Re single atom on defective free-standing 1H-MoS₂ monolayer with a seven-atom vacancy (1 Mo + its 6 S neighbours)
functional: HSE06+rVV10 on r2SCAN+rVV10 geometries
remark: the same calculation in r2SCAN+rVV10 missed its lab check; includes a lasting relaxation of the sheet; the empty opening is metastable
energy of the penetration transition state referenced to the adatom on the pristine sheet: -5.48 eV

individual Re atom on free-standing graphene with a pore-6 defect (six atoms of one ring removed) and 6 O substitutionals on the rim sites
functional: HSE06+rVV10 on r2SCAN+rVV10 geometries
remark: the same calculation in r2SCAN+rVV10 missed its lab check
energy of the penetration transition state referenced to the adatom on the pristine sheet: 0.32 eV